arsenic vacancy near the interface between HfO₂ and In-terminated InAs(001), d = 5.0 Å from interface 1 on the InAs side, upper InAs (001) face with cation termination contacting HfO₂, 4×In coordination / hybrid DFT (HSE06) (remark: one site in one model; one charge is only metastable; this method missed its lab check; includes rebonding) / optical (vertical) defect level for charge -1 → -2, referenced to the valence band edge of InAs 1.26 eV / E_rel (q: -1 → -2, after the vertical transition) 0.16 eV / optical (vertical) defect level for charge -2 → -1, referenced to the valence band edge of InAs 0.94 eV / E_rel (q: -2 → -1, after the vertical transition) 0.17 eV / configuration coordinate displacement ΔQ for the -1/-2 transition 5.9 amu^½ Å